{"compound": "monoclinic (NH₃OH)₂SiF₆·2H₂O", "space_group": "C2/c", "method": "r²SCAN+rVV10", "nearest-neighbour bond length d(H–O) [Å]": 0.98, "nearest-neighbour bond length d(N–H) [Å]": 1.03, "nearest-neighbour bond length d(Si–F) [Å]": 1.69}
{"compound": "tetragonal Ba₃PbCl₄F₄", "space_group": "P4mm", "method": "r2SCAN", "nearest-neighbour bond length d(Pb–F) [Å]": 2.57, "nearest-neighbour bond length d(Ba–F) [Å]": 2.64, "nearest-neighbour bond length d(Pb–Cl) [Å]": 3.10, "nearest-neighbour bond length d(Ba–Cl) [Å]": 3.20}
{"compound": "orthorhombic Zr₂MnIn", "space_group": "Pmma", "method": "r2SCAN", "nearest-neighbour bond length d(Zr–Mn) [Å]": 2.76, "nearest-neighbour bond length d(Zr–In) [Å]": 3.05}
{"compound": "monoclinic Ba₃Sn₂Sb₄", "space_group": "C2/m", "method": "r²SCAN+rVV10", "NN Sb–Sb separation [Å]": 2.92, "nearest-neighbour bond length d(Sn–Sb) [Å]": 2.92, "nearest-neighbour bond length d(Ba–Sb) [Å]": 3.54}
{"compound": "LaYAu2", "space_group": "P4/mmm", "method": "r2SCAN", "nearest-neighbour bond length d(La–Au) [Å]": 3.19, "nearest-neighbour bond length d(Y–Au) [Å]": 3.19}
{"compound": "monoclinic Ca₂W₃O₈", "space_group": "Cm", "method": "r²SCAN+U", "nearest-neighbour bond length d(W–O) [Å]": 1.99, "nearest-neighbour bond length d(Ca–O) [Å]": 2.20}
{"compound": "tetragonal CsRb₂VSe₄", "space_group": "I4̄2m", "method": "r²SCAN+rVV10", "nearest-neighbour bond length d(V–Se) [Å]": 2.29, "nearest-neighbour bond length d(Rb–Se) [Å]": 3.33, "nearest-neighbour bond length d(Cs–Se) [Å]": 3.47}
{"compound": "monoclinic FeCo₃P₄", "space_group": "Pm", "method": "r2SCAN", "nearest-neighbour bond length d(Fe–P) [Å]": 2.17, "nearest-neighbour bond length d(Co–P) [Å]": 2.18}
{"compound": "orthorhombic La₂NiSi", "space_group": "Amm2", "method": "r2SCAN", "nearest-neighbour bond length d(Ni–Si) [Å]": 2.32, "nearest-neighbour bond length d(La–Ni) [Å]": 2.89, "nearest-neighbour bond length d(La–Si) [Å]": 3.00}
{"compound": "KLiTlF5", "space_group": "C2/c", "method": "r2SCAN", "nearest-neighbour bond length d(Li–F) [Å]": 1.88, "nearest-neighbour bond length d(Tl–F) [Å]": 2.15, "nearest-neighbour bond length d(K–F) [Å]": 2.55}
{"compound": "K2V(CO3)(PO4)", "space_group": "P21/m", "method": "r²SCAN+U", "nearest-neighbour bond length d(C–O) [Å]": 1.24, "nearest-neighbour bond length d(P–O) [Å]": 1.53, "nearest-neighbour bond length d(V–O) [Å]": 1.95, "nearest-neighbour bond length d(K–O) [Å]": 2.54}
{"compound": "Ti12CuSn3", "space_group": "Pmmm", "method": "r2SCAN", "NN Ti–Ti separation [Å]": 2.42, "nearest-neighbour bond length d(Ti–Cu) [Å]": 2.77, "nearest-neighbour bond length d(Ti–Sn) [Å]": 2.89}
{"compound": "CoNiP2", "space_group": "Pmc21", "method": "r2SCAN", "nearest-neighbour bond length d(Co–P) [Å]": 2.22, "nearest-neighbour bond length d(Ni–P) [Å]": 2.27}
{"compound": "orthorhombic Ca₃Ir₂Ga₃", "space_group": "Pnma", "method": "r2SCAN", "nearest-neighbour bond length d(Ir–Ga) [Å]": 2.47, "nearest-neighbour bond length d(Ca–Ga) [Å]": 2.92, "nearest-neighbour bond length d(Ca–Ir) [Å]": 3.06}
{"compound": "monoclinic CuPtCl₅", "space_group": "C2/c", "method": "r²SCAN+U+rVV10", "nearest-neighbour bond length d(Cu–Cl) [Å]": 2.23, "nearest-neighbour bond length d(Pt–Cl) [Å]": 2.34}
{"compound": "orthorhombic Y₂PtSe", "space_group": "Cmcm", "method": "r2SCAN", "nearest-neighbour bond length d(Y–Pt) [Å]": 2.90, "nearest-neighbour bond length d(Y–Se) [Å]": 2.91}